First-principles data

Within rev-vdW-DF2, the reaction Sc(Me-amd)Cp2* + H* → Sc(Me-amd)(Cp)* + CpH* on Al/Sc-terminated Al3Sc(111) precovered with 6.9 H per nm² (2.03 nm² cell, Me-amd: N,N'-dimethylacetamidinate) (remark: the layer rearranges into a higher form than its reference, and a lower one may exist; the search may have missed a lower arrangement of the layer; the barrier may be too low, as DFT didn't follow the whole path; DFT didn't follow the whole path; the saddle is mainly another motion than the bond's breaking) is found to have a length of the breaking Sc-C bond in the transition state of 2.52 Å, a transition-state C–H distance for the bond being formed of 1.20 Å, a modulus of the imaginary harmonic frequency of the transition structure on a rigid slab of 83 cm^-1, a transition-state net Bader charge of the adsorbate of 0.04 e and a ΔZPE‡ (forward) of 0.02 eV.